DFT results

According to r2SCAN meta-GGA, Nb48CuC24 (space group #162) (non-spin-polarized) has a formation energy of -0.53 eV/atom.
At the r2SCAN+rVV10 level, the (11-20) surface of SnGeTe2 (space group R3m) shows a surface energy of 0.42 J/m2.
According to r2SCAN meta-GGA, Fe3Ir (space group Fm-3m) has a largest atomic moment of 3.08 μB, a magnetisation of 2.19 T, a size of the spin polarisation at Fermi level of 19 % and a lead of parallel spins over the best other order of 178 meV per magnetic atom.
According to r2SCAN meta-GGA, a neutral O vacancy defect in Tl2TiO5 (space group #62) has a change of the net moment by a vacancy of 0.00 μB.